When Fe on La's site in hexagonal La2O3 (P-3m1) (charge 0, spin 5/2, about C3v symmetry, nucleus: La with 7 O at 2.37 to 2.77 Å, 3.93 Å from the atom with the most spin, mean of 6 alike) is calculated with r²SCAN on HSE06 geometries (remark: hardly checked against measurements for such a metal; the isotropic part lacks core polarization), the isotropic part of the ¹³⁹La hyperfine tensor is 3.49 MHz and the anisotropic HF constant b of ¹³⁹La (defined by A∥ = a + 2b) is 0.55 MHz.